First-principles data

Task: estimate the HSE06 on r2SCAN geometries result for an O atom (bonded to 4 Zn; 2.66 Å from the defect) at interstitial H (charge -1; as H on metal; nearest metals Zn at 1.6 Å, Zn at 1.7 Å, Zn at 2.3 Å, Zn at 2.5 Å and Ga at 2.9 Å) in a-Ga-Zn-O (cation ratio Ga:Zn = 1:2) (remark: such values missed their lab check; a learned potential made the glass; usually not the lowest form at this charge).
Answer: ¹⁷O quadrupole coupling constant (C_Q) 3.31 MHz

Q: What does r2SCAN+rVV10 give for the etch step *Cu + *OH + HBr(g) → *Cu-Br + H2O(g) (HBr turning OH into H2O; once the site has reacted with 1 HBr) on bare Cu2O(111) (1.24 nm² cell) (remark: not checked against measurements; the surface is metastable, as it has a lower form)?
A: The adsorption energy E_ads before reaction (negative = exothermic) is -0.86 eV, the E(separated products) − E(separated reactants) is -1.36 eV, the reaction energy before product desorption (relative to isolated reactants) is -2.15 eV and the E_des of the gaseous product is 0.79 eV.